Simulation summary

Q: What does HSE06 give for Hf on W's site beside an adatom of H in free-standing monolayer 2H-WSe2 (remark: the same atoms are lower as another defect; such sites, shapes and spins missed their lab check)?
A: The distance from the Hf atom to its nearest neighbour, H (charge 0) is 2.04 Å, the Bader charge of the Hf atom (charge 0) is 1.83 e, the distance from the H atom to its nearest neighbour, Se (charge 0) is 1.59 Å, the Bader charge of the H atom (charge 0) is -0.09 e, the net spin moment (charge -1) is 0.0 μB and the distance from the Hf atom to its nearest neighbour, H (charge -1) is 2.01 Å.